Simulation summary

With HSE06 hybrid DFT, we obtain for a (110) thin film of Ti3V (~11 Å thick, outermost Ti replaced by Zr) (remark: doubtful: the average over energy may be far from the value at the Fermi level itself, and can even change the other way) a density of states within about 0.2 eV of the Fermi level of 0.718 states/eV per atom.
Calculations on a BaIrP(001) slab (space group Cmce, #64) (film thickness 15.4 Å) with HSE06 hybrid DFT yield a density of states within about 0.2 eV of the Fermi level of 0.489 states/eV per atom.
With DFT (PBEsol), we obtain for the (11-20) surface of BaSc2S3 (space group P-3m1) (9.5 Å film) a density of states within about 0.2 eV of the Fermi level of 0.513 states/eV per atom.
Calculations on a NiSn6Bi(110) slab (space group C2/m, #12) (film thickness 3.4 Å) with r2SCAN+rVV10 yield a density of states within about 0.2 eV of the Fermi level of 0.543 states/eV per atom.